Calculated properties

zinc oxide by PET-MAD-S 1.6 (machine-learned potential) → bulk modulus 149 GPa [measured: bulk modulus = 144 GPa]
Na2CoGaO4 [C2/m] by DFT (PBEsol) → bulk modulus 137 GPa
NiAuSn8 [C222] by MACE-MPA-0 (machine-learned potential) → bulk modulus 54 GPa
InCuLa2 [P4/mmm] by MACE-MPA-0 (machine-learned potential) → bulk modulus 45 GPa